First-principles data

Calculations on Sn2GeSi5 [Amm2, No. 38] with PET-MAD-S 1.6 (machine-learned potential) yield a mean atomic volume of 24 Å^3/atom.

Calculations on chalcopyrite CuBSe2 [I-42d, No. 122] (biaxially strained by -1.5% in the (001) plane) with HSE yield a strain along the (001) plane normal of 1.557 %.